DFT results

r2SCAN gives an As-for-Ir substitution in L10 NbIr (1 of 16 replaced) an electronic density of states near the Fermi level (within about 0.4 eV) of 0.721 states/eV per atom.
r2SCAN predicts that a (010)-oriented CsHgBrI2 surface (#11) (16.8 Å thin film) has an average nearest-neighbour interatomic distance of 2.874 angstrom, an extent of the slab's atomic coordinates along the surface normal of 14.17 angstrom and a minimum distance between any two atoms of 2.588 angstrom.
LDA gives a (111)-oriented L12 AgCu3 surface (#221) (8.6 Å thin film) a work function Φ of 5.06 eV.
r2SCAN gives a (10-10)-oriented KRhSe2 surface (#164) (16.5 Å thin film) an E_vac − E_CBM of 3.02 eV.
PBEsol predicts that a Ga-for-Mg substitution in geikielite (magnesium titanium trioxide) (1 of 8 replaced) has a total magnetic moment per cell of 0.985 Bohr magnetons and a maximum spin magnetic moment on a single atom of 0.097 Bohr magnetons.
PET-OMat-S (machine-learned potential) gives a neutral vacant Cu site (next to 2 Cu, 4 In and 6 Ni) in Ni5Cu3In4 (#10) (24-atom simulation cell, with respect to the elemental phases) an E_form of 0.72 eV.
MS1 gives LaAuSi (P-6m2) (remark: doubtful: it includes the strain energy of another functional's geometry) a formation energy of -0.87 eV atom⁻¹.
r2SCAN+D3(BJ) gives Nb2Mo2S7Se (#156) a lattice parameter a of 3.264 angstrom and a unit-cell parameter c of 24.61 angstrom.